Computed values

We ran LDA on In4AsSb3 (Pmm2) and found that its heat of formation is -0.1 eV/atom.

We ran PBEsol on ordered Cs$_{1.5}$Rb$_{0.5}$Se (P$\bar{4}$m2) and found that its static dielectric constant is 7.

When In2SnF4 (I4/mmm) is calculated with rVV10, the heat of formation is -2.1 eV/atom.

We ran r²SCAN on CdHgZn$_{4}$Se$_{2}$Te$_{4}$ (P2) and found that its heat of formation is -0.4 eV/atom.

We ran PET-MAD-S 1.6 (machine-learned potential) on ScAlF6 (Fm-3m) and found that its V/N is 14 Å³ per atom.

When TlBr2I (P63/mmc) is calculated with MACE-MPA-0 (machine-learned potential) (remark: doubtful: it relaxed to a cell whose proportions differ from the given one's by over 8%), the V/N is 53 Å³ per atom.

When K$_{3}$H$_{2}$F (I4/mmm) is calculated with vdW-DF, the V/N is 22 Å³ per atom.

We ran PET-OMat-S (machine-learned potential) on LiGa$_{2}$Ge (P4/mmm) and found that its softest optical mode frequency at q = 0 (negative if unstable) is 87.97 cm^-1.